At the PBEsol level, Ta3W4Ti (space group Pmm2, #25) (remark: without LO-TO splitting) shows a maximum zone-center phonon frequency (no LO-TO splitting) of 298 cm⁻¹. According to r2SCAN+rVV10, HgSbO2F (space group P21/m, #11) (with the lattice vectors of CdSbO2F) (remark: doubtful: a control may not isolate what it is meant to, or may not be quite as described; without LO-TO splitting) has a maximum zone-center phonon frequency (no LO-TO splitting) of 681 cm⁻¹. According to PBEsol, CrNi2 (space group Cmcm, #63) (remark: without LO-TO splitting) has a maximum zone-center phonon frequency (no LO-TO splitting) of 320 cm⁻¹. At the PBEsol level, Ta2NbTiN4 (space group Pmm2, #25) (remark: without LO-TO splitting) shows a maximum zone-center phonon frequency (no LO-TO splitting) of 637 cm⁻¹. According to r2SCAN, MoPt (space group Pmma, #51) (remark: without LO-TO splitting) has a maximum zone-center phonon frequency (no LO-TO splitting) of 222 cm⁻¹. According to EAM (force field), Zr3Co (space group Cmcm, #63) (+0.75% shear, axes [010] and [001]) (remark: doubtful: it relaxed to a cell whose proportions differ from the given one's by over 8%; without LO-TO splitting) has a maximum zone-center phonon frequency (no LO-TO splitting) of 237 cm⁻¹. At the SevenNet-l3i5 (machine-learned potential) level, Ti4WCo3 (space group P4/mmm, #123) (remark: without LO-TO splitting) shows a maximum zone-center phonon frequency (no LO-TO splitting) of 249 cm⁻¹. According to PBEsol, Ti4Al3 (space group P6/mmm, #191) (remark: without LO-TO splitting) has a maximum zone-center phonon frequency (no LO-TO splitting) of 500 cm⁻¹. At the r2SCAN level, AgCu2PS4 (space group Pmn21) (+1.6% biaxial strain in the (001) plane, other dimensions held) (remark: without LO-TO splitting) shows a maximum zone-center phonon frequency (no LO-TO splitting) of 485 cm⁻¹. At the PET-OMat-S (machine-learned potential) level, LaAu2Cu2 (space group I4/mmm) (remark: without LO-TO splitting) shows a maximum zone-center phonon frequency (no LO-TO splitting) of 161 cm⁻¹. At the PET-MAD-S 1.6 (machine-learned potential) level, CdBi2SiN4 (space group I-42m, #121) (under an applied pressure of 10 GPa) (remark: without LO-TO splitting) shows a maximum zone-center phonon frequency (no LO-TO splitting) of 802 cm⁻¹. According to rVV10, As4Se4Br3Cl (space group Cm, #8) (remark: without LO-TO splitting) has a maximum zone-center phonon frequency (no LO-TO splitting) of 256 cm⁻¹. At the r2SCAN level, ordered W0.75Mo0.25Ta2 (space group Immm, #71) (under an applied pressure of 8 GPa) (remark: without LO-TO splitting) shows a maximum zone-center phonon frequency (no LO-TO splitting) of 228 cm⁻¹. According to HSE03, CsCl-type RhIn (space group Pm-3m) (-1% biaxial strain in the (001) plane) (remark: without LO-TO splitting) has a maximum zone-center phonon frequency (no LO-TO splitting) of 175 cm⁻¹. At the MACE-MPA-0 (machine-learned potential) level, B20 PtAl (remark: without LO-TO splitting) shows a maximum zone-center phonon frequency (no LO-TO splitting) of 304 cm⁻¹. At the r2SCAN level, MgIn2SnO6 (space group R3, #146) (+0.5% uniaxial deformation along [1-100]) (remark: without LO-TO splitting) shows a maximum zone-center phonon frequency (no LO-TO splitting) of 634 cm⁻¹. At the HSE06 level, Sc8Zr2ZnIn (space group I4/mmm, #139) (remark: without LO-TO splitting) shows a maximum zone-center phonon frequency (no LO-TO splitting) of 230 cm⁻¹. At the PET-OMAD-S (machine-learned potential) level, antifluorite Be2Si (remark: without LO-TO splitting) shows a maximum zone-center phonon frequency (no LO-TO splitting) of 463 cm⁻¹. According to PET-OMat-S+D3(BJ) (machine-learned potential), In2Te5(I) (space group Cc, #9) (remark: without LO-TO splitting) has a maximum zone-center phonon frequency (no LO-TO splitting) of 195 cm⁻¹. At the PBEsol level, Sc2SbBi (space group P63/mmc, #194) (under an applied pressure of 1 GPa) (remark: without LO-TO splitting) shows a maximum zone-center phonon frequency (no LO-TO splitting) of 250 cm⁻¹. According to HSE06, FeCoNi2 (space group P4/mmm, #123) (ε_biax = +1% in the (001) plane) (remark: without LO-TO splitting) has a maximum zone-center phonon frequency (no LO-TO splitting) of 295 cm⁻¹. According to LDA, MgTiF6 (space group Fm-3m, #225) (remark: without LO-TO splitting) has a maximum zone-center phonon frequency (no LO-TO splitting) of 698 cm⁻¹. At the r2SCAN+D3(BJ) level, TiSeTe (space group P63mc, #186) (remark: without LO-TO splitting) shows a maximum zone-center phonon frequency (no LO-TO splitting) of 308 cm⁻¹. At the MACE-MPA-0 (machine-learned potential) level, Hf2ZrTiN4 (space group Pmmm, #47) (remark: without LO-TO splitting) shows a maximum zone-center phonon frequency (no LO-TO splitting) of 498 cm⁻¹. At the PET-MAD-S 1.6 (machine-learned potential) level, Cs2InP (space group Amm2) (remark: without LO-TO splitting) shows a maximum zone-center phonon frequency (no LO-TO splitting) of 246 cm⁻¹. According to PBEsol, ScAlN2 (space group R-3m) (at 10 GPa) (remark: without LO-TO splitting) has a maximum zone-center phonon frequency (no LO-TO splitting) of 714 cm⁻¹. At the PET-OMat-S+D3(BJ) (machine-learned potential) level, Ga5Al3TeSe7 (space group P3m1, #156) (ε_biax = -2.25% in the (0001) plane) (remark: without LO-TO splitting) shows a maximum zone-center phonon frequency (no LO-TO splitting) of 460 cm⁻¹. According to PBEsol, ordered Hf1.5Zr0.5Pd (space group P4mm, #99) (remark: without LO-TO splitting) has a maximum zone-center phonon frequency (no LO-TO splitting) of 202 cm⁻¹. At the r2SCAN level, Pt2Te (space group P63/mmc, #194) (remark: without LO-TO splitting) shows a maximum zone-center phonon frequency (no LO-TO splitting) of 165 cm⁻¹. According to HISS, ordered Mg0.5Zn0.5Lu (space group Fm-3m, #225) (remark: without LO-TO splitting) has a maximum zone-center phonon frequency (no LO-TO splitting) of 241 cm⁻¹. According to MACE-MPA-0 (machine-learned potential), GeBiO2I (space group I4mm) (remark: without LO-TO splitting) has a maximum zone-center phonon frequency (no LO-TO splitting) of 387 cm⁻¹. At the PET-MAD-S 1.6 (machine-learned potential) level, NaLiHgF6 (space group P312, #149) (remark: without LO-TO splitting) shows a maximum zone-center phonon frequency (no LO-TO splitting) of 460 cm⁻¹.